At the PET-MAD-S 1.6 (machine-learned potential) level, Sn₄Ge₄Se₅Te₃ (Pm) (remark: doubtful: it includes the strain energy of another functional's geometry) shows a formation energy from the elements of -0.23 eV per atom.

At the SevenNet-0 (machine-learned potential) level, stannite Cu₂HgSiTe₄ shows a formation energy from the elements of -0.14 eV per atom.

According to PBEsol, Cu4ZnCdGe2Te8 (C2) has a formation energy from the elements of -0.11 eV per atom.

According to HSE06, PtNiCu₂ (I4̄m2) (remark: doubtful: it includes the strain energy of another functional's geometry) has a formation energy from the elements of -0.03 eV per atom.

At the MACE-MPA-0 (machine-learned potential) level, V₂IrTe₆ (C2/m) shows a formation energy from the elements of -0.26 eV per atom.

According to SevenNet-l3i5 (machine-learned potential), Np₂O₂IBr (Imma) (remark: doubtful: it includes the strain energy of another functional's geometry) has a formation energy from the elements of -2.22 eV per atom.

At the vdW-DF-C09 level, Mg₄ZnGa (P4/mmm) (remark: doubtful: it includes the strain energy of another functional's geometry) shows a formation energy from the elements of -0.04 eV per atom.

According to r2SCAN+rVV10, a two-dimensional (2D) nanosheet of WSnS₄ (Cm) (1 layer) has a formation energy from the elements of -0.37 eV per atom.

According to SCAN, lithium tellurate (P4₁22) has a formation energy from the elements of -1.75 eV per atom.

At the PBEsol level, In₆Al₂PtO₈ (Fm3̄m) shows a formation energy from the elements of -1.79 eV per atom.

According to PBEsol, Pb₈Sn₂SeS₅Te₄ (Amm2) has a formation energy from the elements of -0.40 eV per atom.

At the PBEsol level, Ce₆CoSn₂ (P6̄2m) shows a formation energy from the elements of -0.31 eV per atom.

At the r2SCAN+rVV10 level, KHBr₂ (P6₃/mmc) shows a formation energy from the elements of -1.24 eV per atom.

According to MACE-MPA-0 (machine-learned potential), NaAg₃ZrSe₄ (P4̄3m) has a formation energy from the elements of -0.70 eV per atom.

According to WC, La₃Rh₂In₃ (P6̄2m) (remark: doubtful: it includes the strain energy of another functional's geometry) has a formation energy from the elements of -0.63 eV per atom.

According to r2SCAN, La5AsP3Sb (Cm) (remark: doubtful: it includes the strain energy of another functional's geometry) has a formation energy from the elements of -1.74 eV per atom.